reaction C6H6* → cyclo[CCHCHCHCHCH]* + H* on Si/Ti-terminated Ti5Si3(0001) / RPBE//rev-vdW-DF2 (remark: not checked against measurements; the program warned about an electronic state) / ΔrE for separately adsorbed species -0.62 eV